Calculated properties

According to a mean-field microkinetic model on RPBE//rev-vdW-DF2 (worse than guessing on published processes), thermal ALD of Ni2Si on Ni-terminated δ-Ni2Si(100) (axes b < a < c) from Ni(iPr-amd)2, then Si2Cl6, then H2 (doses: 10 Pa for 2 s then 100 Pa for 10 s then 100 Pa for 10 s, with 5 s purges, iPr-amd: N,N'-diisopropylacetamidinate) (remark: this model missed its lab check; growth from the precursor alone may be false; the model has no sink for the precursor's carbon, so any that stays limits growth; no growth of Ni2Si; that may be false, as this functional puts deposition too far uphill) has a net Ni gain per ALD cycle at a substrate temperature of 400 °C of 0.00 atoms/nm² and a net Si gain per ALD cycle at a substrate temperature of 400 °C of 0.00 atoms/nm². According to a mean-field microkinetic model on optB88-vdW//rev-vdW-DF2 (worse than guessing on published processes), thermal ALD of NiSi$_{2}$ on Si-terminated NiSi$_{2}$(111) using Ni(acac)2 followed by SiH$_{4}$ and then H$_{2}$ (doses: 10 Pa for 2 s then 100 Pa for 10 s then 100 Pa for 10 s, with 5 s purges, acac: acetylacetonate) (remark: this model missed its lab check; the model has no sink for the precursor's carbon, so any that stays limits growth; saturation is unsure, as dense layers rebuild the surface; no growth of NiSi2, with solid SiO2 favoured; that may be false, as this functional puts deposition too far uphill) has a net Ni gain per ALD cycle at a substrate temperature of 200 °C of 0.00 atoms/nm², a net Si gain per ALD cycle at a substrate temperature of 200 °C of 0.00 atoms/nm², a net Ni gain per ALD cycle at a substrate temperature of 400 °C of 0.00 atoms/nm² and a net Si gain per ALD cycle at a substrate temperature of 400 °C of 0.00 atoms/nm².